Computed values

When a Ga atom (bonded to 4 O; 2.68 Å from the defect) at interstitial H (charge +1; as a hydroxyl; nearest metals Ga at 2.5 Å, Ga at 2.7 Å, In at 2.8 Å, Ga at 3.3 Å and Ga at 3.9 Å) in low-density a-InGaZnO4 model with ρ = 4.75 g·cm⁻³ is calculated with r²SCAN (remark: such values missed their lab check; a learned potential made the glass; includes a lasting rearrangement of the glass), the ⁷¹Ga C_Q is -26.5 MHz and the EFG asymmetry parameter η is 0.35.